Calculated properties

hexagonal Hf2ZrW3N6 (P-6, #174), neutral vacancy on the hafnium sublattice (V_Hf) (site 2 of 2), cell size N_atoms = 36 by GGA-PBEsol => average outward relaxation of the first-neighbor shell around the defect 0.108 angstrom, maximum host-atom displacement 0.125 angstrom
orthorhombic Ta2O5 (Cmmm, #65), neutral vacancy on the tantalum sublattice (V_Ta), biaxial ε∥ = +1.5% on (001), 42 atoms/cell by GGA-PBE => average outward relaxation of the first-neighbor shell around the defect 0.176 angstrom, maximum host-atom displacement 0.919 angstrom
tetragonal K3NbO8 (I-42m, #121), neutral vacancy on the potassium sublattice (V_K) (12-fold site), cell size N_atoms = 24 by r2SCAN meta-GGA => average outward relaxation of the first-neighbor shell around the defect 0.051 angstrom, maximum host-atom displacement 0.105 angstrom
rhombohedral Cd2SeTe (R3m, #160), neutral vacancy on the cadmium sublattice (V_Cd) (next to 1 Se and 3 Te), cell size N_atoms = 32 by GGA-PBE => average outward relaxation of the first-neighbor shell around the defect -0.244 angstrom, maximum host-atom displacement 0.257 angstrom
monoclinic Zr2Sn2S5Se3 (Cm, #8), neutral selenium-on-tin antisite defect (Se_Sn) (next to 5 S and 1 Se), cell size N_atoms = 24 by r2SCAN meta-GGA => average outward relaxation of the first-neighbor shell around the defect -0.036 angstrom, maximum host-atom displacement 0.213 angstrom
hexagonal Ga2TeSe (P6_3mc, #186), neutral vacancy on the tellurium sublattice (V_Te), cell size N_atoms = 32 by r2SCAN+D3(BJ) => average outward relaxation of the first-neighbor shell around the defect -0.237 angstrom, maximum host-atom displacement 0.250 angstrom
cubic La3Pt3Bi4 (I-43d, #220), neutral platinum-on-bismuth antisite defect (Pt_Bi), cell size N_atoms = 40 by r2SCAN meta-GGA => average outward relaxation of the first-neighbor shell around the defect 0.013 angstrom, maximum host-atom displacement 0.155 angstrom
Ga8Se7S (P1), neutral Se vacancy (site 6 of 7), 32-atom cell by PBE+D3(BJ) => average outward relaxation of the first-neighbor shell around the defect -0.208 angstrom, maximum host-atom displacement 0.221 angstrom